{"compound": "triclinic Fe5(PO4)4", "space_group": "P-1", "method": "r2SCAN+U", "K/G": 1.83, "compressional wave velocity [km/s]": 6.20, "transverse acoustic velocity [km/s]": 3.49, "vm [km/s]": 3.88, "Debye temp. [K]": 502, "minimum lattice thermal conductivity [W/mK]": 1.4}